{"compound": "Ge2Sb2SeTe4", "space_group": "Cm, no. 8", "system": "(010)-oriented surface, 11.8 Å thick", "method": "rMS-RPBEl", "EA [eV]": 3.8}
{"compound": "Na2SrO2", "space_group": "P-3m1, no. 164", "system": "(11-20)-oriented surface, 7.5 Å thick", "method": "DFT (PBEsol)", "EA [eV]": 1.7}
{"compound": "SiAsS", "space_group": "P-1, no. 2", "system": "free-standing 2D crystal, 1L", "method": "DFT (LDA)", "EA [eV]": 4.1}
{"compound": "Sr2Sb", "space_group": "I4/mmm, no. 139", "system": "(100)-oriented surface, 4.9 Å thick", "method": "EV93", "EA [eV]": 2.0}
{"compound": "BeCdSSe", "space_group": "P3m1, no. 156", "system": "(11-20)-oriented surface, 5.7 Å thick", "method": "mTASK", "EA [eV]": 2.4}
{"compound": "Sc4C2SSe", "space_group": "P-6m2, no. 187", "system": "(11-20)-oriented surface, 3.4 Å thick", "method": "DFT (PBEsol)", "EA [eV]": 2.9}
{"compound": "NaAgCdSe2", "space_group": "P3m1", "system": "(11-20) surface, 6.5 Å film", "method": "vdW-DF-cx", "EA [eV]": 3.6}
{"compound": "Ga4NP2As", "space_group": "Cm, no. 8", "system": "(010)-oriented surface, 5.6 Å thick", "method": "hybrid DFT (HSE06)", "EA [eV]": 4.4}